Computed values

compound, symmetry, case, method, remark, result
MgPdGa, -, "(101̄0)-cut slab, thickness t ≈ 8 Å (ordered-cell indices), Y substitution at the outermost Ga sites", PBEsol, -, average nearest-neighbour interatomic distance 2.614 angstrom; distance between the outermost atomic planes 7.449 angstrom; first-neighbor distance from a substitutional site to the film's host atoms 2.712 angstrom
CaLa₂Zn, "Immm, no. 71", -, r²SCAN, -, V/N 31.5 Å³/atom
Pd₅SnSe₂, "I4/mmm, no. 139", -, HSE06+D3(BJ), -, density of electronic states g(E) within roughly 0.2 eV on either side of the Fermi level 0.329 states/eV per atom
MgAu₂F₈, "C2/m, no. 12", "substitutional O impurity at the F site (O_F) (site 1 of 3), on 1 of 24 sublattice sites", r²SCAN+D3(BJ), -, calculated largest gap near EF 1.405 eV; calculated E_LUMO − E_HOMO 1.405 eV
VSe₂H, "R3m, no. 160", "freestanding sheet, 1L", r²SCAN+D3(BJ), -, E_vac − E_VBM 6.09 eV
tetragonal AgInSe₂, -, "substitutional Nb impurity at the In site (Nb_In), on 1 of 8 sublattice sites", PBEsol, "doubtful: the moment doesn't fit the electron count, so bands are partly filled on this k-mesh", M_tot per cell 1.778 Bohr magnetons; largest local magnetic moment (spin contribution) 0.979 Bohr magnetons
Ge₄Se₃Te, "P2₁/m, no. 11", "freestanding sheet, 1L", mBEEF, doubtful: it includes the strain energy of another functional's geometry, formation energy -0.05 eV atom⁻¹
Ti₆Sn₂O, "P3̄m1, no. 164", -, PBEsol, -, formation energy -0.96 eV atom⁻¹
TiMoTe₄, "P3̄m1, no. 164", "substitutional As impurity at the Te site (As_Te) (site 1 of 4), on 1 of 24 sublattice sites", SCAN, -, density of electronic states g(E) within roughly 0.4 eV on either side of the Fermi level 0.332 states/eV per atom
Ni2SeTe2, P-1, "(001) surface, 19.9 Å film", r²SCAN, -, E_vac − EF 4.77 eV
SbSeO, "C2, no. 5", "freestanding sheet, thickness of 4 layers", rVV10, -, electron effective mass 0.46 m₀
Be₃N₂, -, "(101̄0)-cut slab, around 7 Å in thickness", HISS, -, calculated minimum direct band gap 4.443 eV
Nb2O5, P-1, "Co substituting for Nb, 1 in 8", HSE06, -, calculated E_LUMO − E_HOMO 1.374 eV; M_tot per cell 4 Bohr magnetons; largest local magnetic moment (spin contribution) 2.261 Bohr magnetons
Rb₃WO₃F₃, "R3, no. 146", "substitutional N impurity at the O site (N_O), on 1 of 9 sublattice sites", MS1, -, M_tot per cell 1.002 Bohr magnetons
Cu₂HgBr₃I, "P1, no. 1", "neutral Cu vacancy (V_Cu) (site 1 of 2), 35 atoms per supercell, pure elements as reference", r²SCAN, -, defect formation energy 0.01 eV
V₂Ru₃, "I4/mmm, no. 139", -, HSE06, -, density of electronic states g(E) within roughly 0.4 eV on either side of the Fermi level 0.516 states/eV per atom